GAM predicts that ordered Sn0.5Ge0.5 (space group R-3m, rhombohedral) (-2% biaxial strain in the (0001) plane) has a calculated band gap of 0.0 eV.